DFT results

* MgZn2SeTe2 (Imm2), (010) surface, 4.3 Å film: DFT (PBE) (remark: doubtful: it includes the strain energy of another functional's geometry) surface energy γ 0.24 J/m²
* Ti2SnN3Br (P4/mmm), (110) surface, 8.6 Å film: DFT (PBEsol) surface energy γ -0.17 J/m²
* YFe2B2 (I4/mmm), (100) surface, 7.2 Å film: DFT (PBE) surface energy γ 2.39 J/m²
* KYF₄(112̄0) surface (R3̄m), thickness t = 4.0 Å: DFT-LDA surface energy γ 0.49 J/m²